First-principles data

At the TASK on r2SCAN geometries level, R3m InGaZnO₄ with 25% of the Zn atoms replaced by Ti (3.1×10²¹ cm⁻³) (Ga and Zn on separate crystal planes, periodically arranged neutral dopants, cell fixed to the undoped r2SCAN one, spin-orbit interaction omitted) (remark: not checked against measurements; dopant states pin the Fermi level, so the carrier count is an estimate; the valence band edge is ill-defined) shows a mean energy of the lowest majority-spin Ti d level in the conduction band (above the valence band edge) of 4.17 eV, a bottom of the lowest majority-spin Ti d level in the conduction band (above the valence band edge) of 3.99 eV, a top of the lowest majority-spin Ti d level in the conduction band (above the valence band edge) of 4.42 eV, an occupation of the lowest majority-spin Ti d state in the CB of 61 % and a share on Ti of the lowest majority-spin Ti d level in the conduction band of 83 %.
At the TASK on r2SCAN geometries level, R3m InGaZnO₄ with 11.1% of the Zn atoms replaced by Ti (1.4×10²¹ cm⁻³) (Ga and Zn on separate crystal planes, periodically arranged neutral dopants, cell fixed to the undoped r2SCAN one, spin-orbit interaction omitted) (remark: not checked against measurements) shows a mean energy of the lowest majority-spin Ti d level in the conduction band (above the valence band edge) of 3.83 eV, a bottom of the lowest majority-spin Ti d level in the conduction band (above the valence band edge) of 3.82 eV, a top of the lowest majority-spin Ti d level in the conduction band (above the valence band edge) of 3.85 eV, an occupation of the lowest majority-spin Ti d state in the CB of 95 % and a share on Ti of the lowest majority-spin Ti d level in the conduction band of 85 %.